gas-phase ion-pair formation e⁻ + AsH2(tBu) → AsH(tBu)⁺ (rearranged) + H⁻ + e⁻
functional: PBE0-D3(BJ)//ωB97X-D3(BJ)
remark: not checked against measurements
0 K thermochemical threshold energy: 10.05 eV

appearance of H⁺ from gaseous SiH<sub>2</sub>Cl under electron impact (co-products: SiHCl + 2 e⁻)
functional: ωB97M-V//ωB97X-D3(BJ)
remark: not checked against measurements
0 K thermochemical threshold energy: 15.82 eV